{"formula": "4H-silicon carbide", "sg": "P6₃mc", "case": "S dopant on a C site adjacent to a vanadium dopant on a Si site, 4H polytype, charge +1, spin 1, on the quasi-cubic site of C and the quasi-cubic site of Si, about C3v symmetry, nucleus: Si with 4 C at 1.84 to 1.90 Å, 3.16 Å from the atom with the most spin, mean of 6 alike", "xc": "r2SCAN on HSE06 geometries", "remark": "the isotropic part lacks core polarization", "²⁹Si Fermi contact term [MHz]": -7.16, "anisotropic ²⁹Si hyperfine constant b (A∥ = a + 2b) [MHz]": -0.55}